Simulation summary

Within r2SCAN, Fe migration by the interstitial mechanism in NiSi2 (Fm-3m) (remark: not checked against measurements) is found to have a migration barrier (in all three dimensions) of 3.56 eV, a solution energy at the highest saddle (against bulk Fe) of 4.07 eV, an energy of the true interstitial above the lowest form, where it takes a host atom's site of 0.20 eV and a migration barrier as a true interstitial, never resting on a host atom's site of 4.17 eV.
The reaction Zr(C2H5)* + F* + Zn(C2H5)2(g) → Zr(C2H5)2* + ZnF(C2H5)(g) at a top Zr atom (originally bonded to 6 F) on amorphous ZrF₄ (1.39 nm² supercell) was studied in HSE06-D3(BJ)//r2SCAN+rVV10 (remark: not checked against measurements; one site of one small amorphous model), where its reaction energy of the ligand's uptake equals 1.24 eV.
Within HSE06, a complex of a magnesium atom occupying an aluminum lattice site and a carbon atom occupying a nitrogen lattice site in wurtzite aluminum nitride (charge +1, spin 1/2, about C1 symmetry, nucleus: N with 4 Al at 1.85 to 1.90 Å, 3.09 Å from the atom with the most spin) (remark: this charge is never the stable one) is found to have an isotropic ¹⁴N hyperfine coupling a of 7.23 MHz, an axial ¹⁴N hyperfine coupling b (A∥ = a + 2b) of 2.24 MHz, a quadrupole coupling eQVzz/h of ¹⁴N of -0.33 MHz, a field-gradient asymmetry η of 0.52, a net spin on the atom (in its Voronoi cell) of 0.041 electrons and a net s spin on the atom (in its PAW sphere) of 0.003 electrons.
the second transition state of F⁻ attack on the SiCN model cluster SiF₃-N(CH₃)₂ in aqueous solution (Si–N cleavage pathway) (3 further explicit waters, etchant at 1 mol/L, associative path; at this point: Si-O forms) was studied in ωB97M-V/SMD//B3LYP-D4, where its Si-N Wiberg bond order (bond to the leaving group) equals 0.68, its intrinsic atomic orbital charge on the central Si equals 1.97 e, its intrinsic atomic orbital charge on the leaving N equals -0.70 e and its Si-O Wiberg bond order (forming bond) equals 0.07.